| Compound | Symmetry | Functional | Mean interband ε2 from 800 to 2500 nm |
|---|---|---|---|
| TiCd | P4/nmm | r²SCAN | 37 |
| CeTcPH | P4/nmm | r²SCAN | 27 |